Formula  Symmetry  Case  Method  Uniaxial stress, positive in tension [GPa]
orthorhombic Al₄AuPt₅Ca₂  Cmmm, no. 65  +1.5% strain along [001], no Poisson relaxation  HSE12  4.185